* ZrTa2C2 [P-3m1]: DFT (r2SCAN) net magnetic moment μ 0.00 μ_B/atom
* SrBaSiS4 [P21/c]: DFT (r2SCAN) net magnetic moment μ 0.00 μ_B/atom
* Ca3AlAs3 [Pnma]: DFT (r2SCAN) net magnetic moment μ 0.00 μ_B/atom
* Mn2TaB4 [Immm]: DFT (r2SCAN) net magnetic moment μ 0.66 μ_B/atom
* Nb4Ti3Ba2O18 [P21/c]: hybrid DFT (HSE06) net magnetic moment μ 0.00 μ_B/atom
* Tb2MgGa2 [P4/mbm]: DFT (r2SCAN) (remark: 4f moments left out) net magnetic moment μ 0.00 μ_B/atom
* IrScAs [Pnma]: DFT (r2SCAN) net magnetic moment μ 0.00 μ_B/atom
* FeMo3Ta4 [Pmmm]: DFT (r2SCAN) net magnetic moment μ 0.00 μ_B/atom
* NbHf4N5 [I4/m]: DFT-PBEsol net magnetic moment μ 0.00 μ_B/atom
* Re2TaTi6 [C2/m]: DFT (r2SCAN) net magnetic moment μ 0.00 μ_B/atom
* TlBrF [P4/mbm]: HSE06+D3 net magnetic moment μ 0.00 μ_B/atom
* orthorhombic antimony trisulfide: r2SCAN+rVV10 net magnetic moment μ 0.00 μ_B/atom
* Bi16Al31NbSb16 [C2]: r2SCAN+rVV10 (remark: the magnetic order is undecided) net magnetic moment μ 0.03 μ_B/atom
* TaZr3ScC5 [R3m]: DFT (r2SCAN) net magnetic moment μ 0.00 μ_B/atom
* NbTa4C4 [I4/m]: DFT-PBEsol net magnetic moment μ 0.00 μ_B/atom
* Ti7Fe13O30 [P1]: r2SCAN+U net magnetic moment μ 0.08 μ_B/atom
* ScPt [Pnma]: DFT (r2SCAN) net magnetic moment μ 0.00 μ_B/atom
* Cu7Pu2 [Cmcm]: DFT (r2SCAN) net magnetic moment μ 1.28 μ_B/atom
* CdIBr [R3m]: r2SCAN+rVV10 net magnetic moment μ 0.00 μ_B/atom
* HfTiO4 (hafnium titanate) [P21212]: r2SCAN+rVV10 net magnetic moment μ 0.00 μ_B/atom
* W8CrSc7Sr16O48 [P-1]: r2SCAN+U (remark: the magnetic order is undecided) net magnetic moment μ 0.06 μ_B/atom
* ZnPSeS2 [C2/m]: r2SCAN+D4 net magnetic moment μ 0.00 μ_B/atom
* ZrMnGe [Pnma]: DFT (r2SCAN) net magnetic moment μ 0.00 μ_B/atom
* SnRh2Ca [Fm-3m]: DFT (r2SCAN) net magnetic moment μ 0.00 μ_B/atom
* GeAs4Te8 [F-43m]: r2SCAN+rVV10 net magnetic moment μ 0.00 μ_B/atom
* Cu7Zn4Ge [Cmmm]: r2SCAN+rVV10 net magnetic moment μ 0.00 μ_B/atom
* BaPd2Zn2 [Fddd]: DFT (r2SCAN) net magnetic moment μ 0.00 μ_B/atom
* Au2TiAl [Fm-3m]: r2SCAN+rVV10 net magnetic moment μ 0.00 μ_B/atom
* InCd2CuS4 [I-4]: r2SCAN+rVV10 net magnetic moment μ 0.00 μ_B/atom
* Bi2Fe4O9 [Pbam]: DFT (r2SCAN) net magnetic moment μ 0.00 μ_B/atom
* Co2CrTi3 [Cmmm]: DFT (r2SCAN) net magnetic moment μ 0.36 μ_B/atom
* CdCu2GeTe3Se [Cm]: hybrid DFT (HSE06) net magnetic moment μ 0.00 μ_B/atom